Mo$_{2}$STe$_{3}$ (space group C2/m), atomically thin sheet, 2 layers by LDA → electron affinity 4.00 eV
InGaSb$_{2}$ (110) surface (space group Pmc2$_{1}$), 3.9 Å film by LDA → electron affinity 3.92 eV